DFT results

AgLuSrSe₃ [Cmcm] by GGA-PBEsol → total (electronic + ionic) dielectric constant 18.6
ScZn3GaO6 [R3m] by r2SCAN+D3(BJ)-ATM → formation enthalpy -2.26 eV per atom